Simulation summary

With r²SCAN, we obtain for a Zn atom (bonded to 4 O at 1.94 to 2.10 Å) (the higher in coupling of 2 such) in amorphous InGaZnO4 of low density (5.24 g/cm³) (defect-free, quenched sample 6) (remark: such values missed their lab check; a learned potential made the glass) a ⁶⁷Zn C_Q of 26.5 MHz and an electric field gradient asymmetry parameter of 0.28.